Computed values

r2SCAN+rVV10 predicts that C26H39Cl2DyN2O4 [C2, #5] has a mean Bader basin volume (N) of 13.4 Å³, a mean Bader basin volume (H) of 6.6 Å³, a mean Bader basin volume (Dy) of 14.4 Å³, a mean Bader basin volume (C) of 8.7 Å³, a mean Bader basin volume (O) of 13.6 Å³ and a mean Bader basin volume (Cl) of 35.6 Å³.